formula, space group, system, theory, remark, result
Mg-doped wurtzite ZnO with Mg on 16.7% of cation sites, -, "(0001) thin film, in-plane biaxial strain -1%, one Zn₄₀Mg₈O₄₈ quasirandom supercell, homogeneous ferroelectric switching along the path through the planar h-BN-like configuration", r²SCAN+rVV10, this method missed its lab check; real films switch at far lower fields, "intrinsic switching field from the maximum slope of the energy path, forward 31.7 MV/cm; intrinsic switching field from the maximum slope of the energy path, backward 31.6 MV/cm"
1T-SnS₂-monolayer-supported Co2 cluster, -, "lowest energy found, reactions with the surface allowed", r²SCAN+rVV10, "it reacts with the surface, and a lower structure may well be missing", shortest Co-Co internuclear distance in the cluster 3.20 Å; minimum distance to surface S atoms 2.14 Å; cluster net charge from Bader analysis 0.94 e; Hirshfeld net spin population N↑ − N↓ of the cluster 0.0 μB; adhesion energy relative to the free cluster frozen in its supported geometry (positive = bound) 7.40 eV
the reaction CH3C(CH2)C(CH2)CH2* → CH3C(CH)C(CH2)CH2* + H* on Al-terminated RuAl(100), -, -, harmonic transition-state theory on RPBE//rev-vdW-DF2, -, "200 °C forward rate constant, log10(k/s⁻¹) 0.2; 300 °C forward rate constant, log10(k/s⁻¹) 2.5; 400 °C forward rate constant, log10(k/s⁻¹) 4.1; lg(k_rev/s⁻¹) at 300 °C, site-normalised, unit coverages 3.9"
gas-phase electron-impact dissociative ionization e + RuO₂(OH) → RuO(OH)⁺ + O + 2e, -, -, r²SCAN-D4//ωB97X-D3(BJ), not checked against measurements, thermochemical onset at 0 K 13.84 eV
scandium trialuminide (Al₃Sc), Pm3̄m, "vacancy-assisted Ag migration, substitutional on the Al site, paired with V_Al", PBEsol on r²SCAN geometries, the same calculation in r2SCAN missed its lab check, extrinsic diffusion activation energy (fixed vacancy concentration) 1.17 eV
β-Si₃N₄(0001) surface with 6.0 NH₂/nm² and 6.0 NH/nm², -, "reaction N-SiCl3* + NH3 → N-SiCl2(NH2)* + HCl (co-reactant's ligand exchange; following N-H* + SiCl4 → N-SiCl3* + HCl; the grafted Si is bonded to one NH of the surface), surface supercell of 1.50 nm²", ωB97M-V//r²SCAN+rVV10 with a CCSD(T) cluster correction, r2SCAN+rVV10 missed its lab check on barriers, "activation barrier from the adsorbed state 0.65 eV; ΔE‡ measured from the infinitely separated reactants 0.33 eV; reverse activation energy from the adsorbed products 1.04 eV; energetic span δE, max(Ej − Ei) with state j after state i, desorption included 0.96 eV"
(111) surface of iridium with 25% of its fcc hollows occupied by oxygen in a 2×2 superstructure, -, "O atom (bonded to 3 Ir of the surface) of adsorbed atomic O, θ = 0.98 nm⁻²", r²SCAN ΔSCF on r²SCAN+rVV10 geometries, -, "O 1s binding energy (referenced to the Fermi level, calibrated to one measured line) 530.07 eV"
Ga-doped wurtzite Al₀.₆₇Sc₀.₃₃N with Ga on 16.7% of cation sites, -, "no applied stress, one SQS realization with cell contents Al₂₄Sc₁₆Ga₈N₄₈", HSE06, -, longitudinal sound velocity v33^D 8.30 km/s
adsorbed SiH₂ on amorphous SiO₂ at an OH coverage of 4.1 groups per nm², -, "coverage 0.69 per nm², reacted: its Si on 1 O and 1 Si, inserted into a surface bond, and in the surface 1 Si-O bond opened", rev-vdW-DF2//r²SCAN+rVV10, "the same calculation in r2SCAN+rVV10 missed its lab check; one small patch, and a learned potential made the glass; the surface is metastable, as it has a lower form; other products may be lower", "ΔE_ads, reactive, from the gas phase (exothermic < 0) -2.93 eV"
interstitial F in amorphous In2O3, -, "mean over 4 sites with 3 In around the defect's anion, Fermi level at the conduction band minimum, against ½F2", HSE06, a learned potential made the glass; not checked against measurements, formation energy at charge -1 -2.95 eV
elemental silicon (Si), -, "Be_Si, charge -1, C3v but nearly Td symmetry, local vibrational mode: the 2nd highest of 2, degenerate", r2SCAN, "a nearby empty level may soften the modes too much; less sure, as it changed much in a smaller cell", mode frequency (harmonic) 535 1/cm
step in which adsorbed Al(C₂H₅)₃Cl and adsorbed Rh(CO)₂ react to give adsorbed Al(C₂H₅)₂Cl and adsorbed Rh(C₂H₅)(CO)₂ on Al/Rh-terminated RhAl(110), -, -, harmonic transition-state theory on rev-vdW-DF2, "this method missed its lab check on barriers; only an estimate, as no saddle converged", "log₁₀(k1/s⁻¹), forward step, per site with θ = 1 for each adsorbed reactant, T = 200 °C 6.8; log₁₀(k1/s⁻¹), forward step, per site with θ = 1 for each adsorbed reactant, T = 300 °C 7.8; log₁₀(k1/s⁻¹), forward step, per site with θ = 1 for each adsorbed reactant, T = 400 °C 8.6; lg(k_rev/s⁻¹) at 300 °C, site-normalised, unit coverages 3.7"
vacuum-separated HfO₂ (110) slab containing 8 cation layers and constructed from the monoclinic structure (space group P21/c), -, "NH₃ adsorbed on both faces, 1 per 38 Å² on each", r²SCAN on r²SCAN+rVV10 geometries, not checked against measurements; sensitive to the arrangement of H, magnitude of the vacuum-level offset between the two faces 0.00 eV
"isolated Ru adatom at the A-type step (square microfacet) of Ru(0001), with every third edge site occupied by Ta", -, -, transition-state theory on PBEsol, the same calculation in r2SCAN+rVV10 missed its lab check on barriers; the added element's arrangement is assumed, jump rate per path over the step edge to the lower terrace at 25 °C 4.3e-08 s⁻¹; jump rate per path over the step edge to the lower terrace at 100 °C 0.00043 s⁻¹; jump rate per path over the step edge to the lower terrace at 250 °C 16 s⁻¹; jump rate per path over the step edge to the lower terrace at 400 °C 5300 s⁻¹
gaseous GaMe(NH3), -, name: ammine(methyl)gallium, ωB97M-V//ωB97X-D3(BJ), -, "ΔE_relax (cation, neutral geometry → cation geometry) -0.40 eV"
the gas-phase protolysis CoCp2 + HI → CoCpI + CpH, -, -, ωB97M-V//ωB97X-D3(BJ), this method missed its lab check on activation energies, "ΔH_act at 298 K (quartet PES, separated reactants as zero) 60.2 kJ mol⁻¹"
a shorted capacitor of tetragonal (P4mm) BaTiO3 (001) between Ir(001) electrodes, -, "16 cation planes thick, ending in TiO2 below and BaO above, fcc Ir strained to fit the film, abrupt single-domain model, polarized away from the top interface", LDA on r²SCAN+rVV10 geometries, "the same calculation in HSE06 missed its lab check; carriers spilled into the film in r2SCAN+rVV10, so barriers and fields reflect a pinned band edge, not the interface", electron Schottky barrier height with polarization pointing away from the interface -0.11 eV; n-type Schottky barrier with polarisation pointing towards the interface -0.25 eV; hole barrier Φh at the interface with negative bound polarization charge 1.88 eV; depth of the valence-band maximum below the electrode Fermi level (P toward the interface) 2.02 eV
Langmuir–Hinshelwood step SiCH₃* + H* → CH₄* + Si* on Si-terminated tetragonal MoSi₂(112), -, -, optB88-vdW//rev-vdW-DF2, the same calculation in rev-vdW-DF2 missed its lab check; the surface itself rearranges, E_act vs. separately adsorbed reactants 2.24 eV
clean Mo(110), -, "reaction MoO2Br2 → MoO2Br* + Br* at a full inhibitor layer of (dimethylamino)trimethylsilane (bound by SiMe3(NMe2) → SiC5H14N* + ½ H2; 2.0 per nm²), less one molecule per cell,, cell footprint 1.54 nm², gas pressure set to 10 Pa", transition-state theory on rev-vdW-DF2//r²SCAN+rVV10, not checked against measurements; an upper limit; with estimated vibrations, "base-10 logarithm of the reactive sticking coefficient, 400 °C 0.0"
In-Ga-O in the amorphous phase (In:Ga at. ratio 1:5), -, "O atom (bonded to 1 In and 2 Ga; 2.97 Å from the defect) at interstitial H (charge +1; as a hydroxyl; nearest metals Ga at 2.4 Å, Ga at 2.5 Å, In at 2.7 Å, Ga at 2.8 Å and Ga at 3.0 Å)", LAK on r²SCAN geometries, such values missed their lab check; a learned potential made the glass, ¹⁷O quadrupole coupling C_Q (eQV_zz/h) 5.13 MHz
gas-phase dissociative electron attachment e⁻ + GaCl2(StBu) → GaCl2 + StBu⁻, -, -, r²SCAN-D4//ωB97X-D3(BJ), not checked against measurements, thermochemical onset at 0 K 1.28 eV
Si₀.₅Ge₀.₅(100)-2×1 capped with one F per dimer atom, -, "etch step (*Si)2(*SiF)GeF + F2(g) → (*Si)2GeF2 + *SiF2 (F2 breaking the Ge-Si dimer bond), reactant-state bonds at one Ge centre: r(Ge–F) = 1.74 Å, r(Ge–Si) = 2.40/2.41/2.46 Å, cell area = 1.22 nm²", r²SCAN+rVV10, one random arrangement of the alloy, ZPVE correction to ΔE_rxn (product relative to separated reactants) 0.07 eV
carborundum (SiC), P6₃mc, "one Bi atom replacing one Si atom at the (5,3)-type triple Shockley SF on (0001), 4H polytype, Zhdanov symbol read towards the Si-terminated face, charge state q = +1", r²SCAN (VASP), -, "Q_Bader(Bi), site nearest the fault plane 1.3 e; minimum Bi–C separation for the site nearest the fault plane 2.137 Å; off-site shift Δr(Bi) at the site closest to the fault 0.00 Å; bismuth Bader net charge away from the fault (bulk-like site) 1.3 e; shortest nearest-neighbour distance d(Bi–C) at a site remote from the fault 2.139 Å; distance of the Bi atom from its ideal site in the bulk-like region far from the fault 0.00 Å"
AlF₃ (bulk), R-3c, etch reaction AlF3(s) + 3 H2(g) → AlH3(g) + 3 HF(g), HSE06-D3(BJ)//r²SCAN+rVV10, only r2SCAN+rVV10 has a lab check's verdict, overall ΔE per removed atom 7.95 eV
homogeneous gas reaction HfCl₄ + SiF₂ → Hf(SiClF₂)Cl₃ (bond insertion), -, -, ωB97X-D3(BJ), the bond is only partly broken in the product, entropy of reaction at 298 K and 1 bar -151.3 J/(mol K); ΔZPVE from reactants to products 6.2 kJ mol⁻¹
gaseous AcOtBu, -, name: tert-butyl acetate, ωB97M-V//ωB97X-D3(BJ), -, "ΔE_relax (cation, neutral geometry → cation geometry) -0.34 eV"
an isolated pair of neutral As and Cs atoms, -, "lowest electronic state found, relative to the separate atoms", scalar-relativistic Hartree-Fock, not checked against measurements, pair interaction energy at an interatomic distance of 1.3 Å 72.79 eV; pair interaction energy at an interatomic distance of 1.4 Å 50.84 eV; pair interaction energy at an interatomic distance of 1.5 Å 35.53 eV; pair interaction energy at an interatomic distance of 1.6 Å 24.89 eV; pair interaction energy at an interatomic distance of 1.8 Å 12.50 eV; pair interaction energy at an interatomic distance of 2 Å 6.668 eV
amorphous SiO2 between TiN(001) electrodes with 1.7 more O per nm², -, Si atom (bonded to 3 O at 1.62 to 1.72 Å and 1 Si at 2.36 Å; 1.3 Å from the defect's centre; 3.5 Å into the amorphous SiO2 from the electrode's outer plane) at an O vacancy (3.8 Å into the amorphous SiO2 from the electrode's outer plane) in a stack, PBEsol ΔSCF on r²SCAN geometries, atoms' shifts narrowly missed their lab check; one small model of the interface; the oxide's binding energies are probably too high, "Si 2p binding energy relative to the Fermi level, calibrated to one measured line 102.73 eV"
underdense amorphous InGaZnO₄ of density 4.75 g/cm³, -, "O atom (bonded to 1 In and 2 Ga at 1.81 to 2.13 Å), pristine, quenched model 7", r2SCAN, such values missed their lab check; a learned potential made the glass, ¹⁷O quadrupole coupling C_Q (eQV_zz/h) 4.77 MHz; electric field gradient asymmetry parameter 0.62
α-aluminum(III) oxide, R3̄c, "P_Al, charge -2, atom: O with 3 Al at 1.83 to 1.92 Å and 1 P at 1.94 Å, 1.9 Å from the defect", HSE06 ΔSCF on r²SCAN geometries, such values missed their lab check, O 1s core-level shift relative to the perfect crystal -1.23 eV
AlF₃ + AlI₃ → AlF₂I + AlFI₂ (gas-phase ligand exchange), -, -, collision-limit rate theory on CCSD(T)//ωB97X-D3(BJ), "not checked against measurements; no saddle was found, and the real rate may be far lower; the pair may be trapped as a complex", upper-bound log₁₀[k∞(100 °C)/(cm³ molec⁻¹ s⁻¹)] -9.7; upper-bound log₁₀[k∞(200 °C)/(cm³ molec⁻¹ s⁻¹)] -9.6; upper-bound log₁₀[k∞(300 °C)/(cm³ molec⁻¹ s⁻¹)] -9.6; upper-bound log₁₀[k∞(400 °C)/(cm³ molec⁻¹ s⁻¹)] -9.5
organosilicate glass (SiCOH) with two methyl groups to three Si (modelled as Si27C18O45H54), -, "reaction Si-CH3 + HF → Si-F + CH4 of one molecule with one Si-CH3 bond, at one 1.83 Å bond picked for a low transition state, with the attacked Si bonded to 3 O and 1 C, and the leaving C to 3 H and 1 Si at angles of 110°, 111° and 113° to the bond", r²SCAN+rVV10, this method missed its lab check on reaction energies; the glass is a bond-switching model, reaction Gibbs energy including by-product desorption to the gas phase at 25 °C and 1 bar of each gas -1.53 eV; reaction Gibbs energy including by-product desorption to the gas phase at 400 °C and 1 bar of each gas -1.51 eV; reaction Gibbs energy including by-product desorption to the gas phase at 900 °C and 1 bar of each gas -1.44 eV